Task: estimate the HSE06 result for the (1 1 1) surface of Gd2CuO4 (Cmce, No. 64) (outermost layer O, subsurface 2 Cu, from the bulk band edges).
Answer: ionization energy 6.05 eV

Task: estimate the r2SCAN+rVV10 result for the (1 1 0) surface of Ca3MgTe4 (P4/mmm, No. 123) (outermost layer Ca3MgTe4, subsurface Ca3MgTe4, from the bulk band edges).
Answer: ionization energy 4.70 eV

Q: What does r2SCAN+rVV10 give for the (1 0 0) surface of BaSn2S4 (Pnma, No. 62) (outermost layer S, subsurface 2 Sn, from the bulk band edges)?
A: The ionization energy is 5.49 eV.

Task: estimate the r2SCAN+U result for the (101) surface of Ca2MnO4 (I4/mmm) (ending in half a plane of O over Ca, from the bulk band edges).
Answer: ionization energy 5.13 eV

Task: estimate the r2SCAN result for the (1 0 1) surface of BaAl2O4 (P212121, No. 19) (outermost layer O, subsurface 2 Al, from the bulk band edges).
Answer: ionization energy 6.91 eV

Task: estimate the HSE06 result for the (10-10) surface of SrZn2F6 (P-31m, No. 162) (outermost layer half a plane of SrF2, subsurface Zn, from the bulk band edges).
Answer: ionization energy 9.28 eV

Task: estimate the r2SCAN result for the (1 0 0) surface of BaSrTa2O7 (Immm, No. 71) (outermost layer BaSrTa2O7, subsurface BaSrTa2O7, from the bulk band edges).
Answer: ionization energy 5.51 eV

Task: estimate the HSE06 result for the (1 0 1) surface of MgZrNi2Bi2 (I-42d, No. 122) (outermost layer MgBi, subsurface Ni, from the bulk band edges).
Answer: ionization energy 3.94 eV

Task: estimate the HSE06 result for the (10-11) surface of AgInMo2O8 (P-3m1, No. 164) (outermost layer half a plane of Ag, subsurface O, from the bulk band edges).
Answer: ionization energy 8.37 eV

Task: estimate the r2SCAN result for the (0 0 1) surface of Rb2BeF4 (Pnma, No. 62) (outermost layer Rb, subsurface 2 F, from the bulk band edges).
Answer: ionization energy 7.15 eV

Q: What does r2SCAN+rVV10 give for the (0 1 0) surface of VSe4 (C2/c, No. 15) (outermost layer Se, subsurface 2 Se, from the bulk band edges)?
A: The ionization energy is 4.83 eV.

Task: estimate the HSE06 result for the (1 1 0) surface of Ba2Cu2O5 (Pna21, No. 33) (outermost layer O (out of BaO), subsurface Cu, Ba, half a plane of O, Ba (out of BaO) and BaO, from the bulk band edges).
Answer: ionization energy 4.78 eV

Q: What does HSE06 give for the (1 1 1) surface of CrVO4-type InPO4 (outermost layer half a plane of In, subsurface O, from the bulk band edges)?
A: The ionization energy is 9.26 eV.

Q: What does r2SCAN+rVV10 give for the (0001) surface of YAgTeS (R-3m, No. 166) (outermost layer S, subsurface Y, from the bulk band edges)?
A: The ionization energy is 5.69 eV.

Q: What does HSE06 give for the (1 0 2) surface of chalcopyrite AgInS2 (outermost layer AgInS2, subsurface AgInS2, from the bulk band edges)?
A: The ionization energy is 6.38 eV.

Q: What does HSE06 give for the (001) surface of Sr4Ga(CN2)N3 (P21/c) (ending in 2 Sr over N, from the bulk band edges)?
A: The ionization energy is 2.27 eV.

Task: estimate the HSE06 result for the (102) surface of defect chalcopyrite ZnGa2Se4 (I-4) (ending in Se over ZnGa2Se3, from the bulk band edges).
Answer: ionization energy 6.61 eV

Task: estimate the HSE06 result for the (0 1 0) surface of Ca2MnTaO6 (P21/m, No. 11) (outermost layer Ca2O2, subsurface 2 O, from the bulk band edges).
Answer: ionization energy 4.21 eV

Q: What does r2SCAN give for the (010) surface of LaLuO3 (Pnma) (ending in half a plane of LaO over O, from the bulk band edges)?
A: The ionization energy is 3.96 eV.

Q: What does HSE06 give for the (0 2 1) surface of beta-Rb2C2O4 (outermost layer O, subsurface Rb, from the bulk band edges)?
A: The ionization energy is 6.26 eV.

Q: What does r2SCAN give for the (001) surface of Cu2CdSiSeS3 (Cm) (ending in half a plane of Cu over 2 S, from the bulk band edges)?
A: The ionization energy is 5.06 eV.

Task: estimate the r2SCAN result for the (3 1 -1) surface of Ba2BiSbO6 (C2/m, No. 12) (outermost layer O, subsurface O and O, from the bulk band edges).
Answer: ionization energy 5.14 eV

Q: What does r2SCAN give for the (0 0 1) surface of monoclinic Ba2MgSi2O7 (outermost layer Ba, subsurface O, from the bulk band edges)?
A: The ionization energy is 6.39 eV.

Q: What does HSE06 give for the (0 1 1) surface of BaSn2S5 (Pccn, No. 56) (outermost layer S, subsurface S and S, from the bulk band edges)?
A: The ionization energy is 6.62 eV.

Task: estimate the r2SCAN result for the (101) surface of Be2SnGeP4 (I-4) (ending in Be over P, from the bulk band edges).
Answer: ionization energy 5.26 eV

Task: estimate the r2SCAN+rVV10 result for the (010) surface of MgZnSe2 (Pmn21) (ending in ZnSe over MgSe, from the bulk band edges).
Answer: ionization energy 6.46 eV

Q: What does HSE06 give for the (110) surface of Ag2Ga2TeSe3 (C2) (ending in Ag over Se, from the bulk band edges)?
A: The ionization energy is 5.80 eV.

Task: estimate the HSE06 result for the (0 1 0) surface of CaFeGaO4 (Cmcm, No. 63) (outermost layer half a plane of O, subsurface FeGa, from the bulk band edges).
Answer: ionization energy 8.83 eV

Q: What does r2SCAN+rVV10 give for the (10-12) surface of CaZn2Sb2 (P-3m1, No. 164) (outermost layer half a plane of Ca, subsurface Zn, from the bulk band edges)?
A: The ionization energy is 3.37 eV.

Q: What does HSE06 give for the (010) surface of beta-Y2Si2O7 (C2/m) (ending in Y over 2 O, from the bulk band edges)?
A: The ionization energy is 6.29 eV.

Task: estimate the HSE06 result for the (0001) surface of MnInGaF6 (P312, No. 149) (outermost layer half a plane of In, subsurface 3 F, from the bulk band edges).
Answer: ionization energy 6.39 eV

Task: estimate the HSE06 result for the (1 1 0) surface of C20H26CoF8N4O10 (P-1, No. 2) (outermost layer H (out of C2OH), subsurface C (out of C2OH), 2 H (out of FH2), HN (out of H2N), CH (out of COH), C, OH (out of OFH), CN, half a plane of H and CF, from the bulk band edges).
Answer: ionization energy 5.49 eV